DFT results

With rMS-RPBEl, we obtain for Ta₄ZrNbC₂N₄ (Cm) (remark: doubtful: it includes the strain energy of another functional's geometry) a formation energy referenced to the Pm phases of Ta₂NbCN₂ and Ta₂ZrCN₂ of 1.992 meV/atom.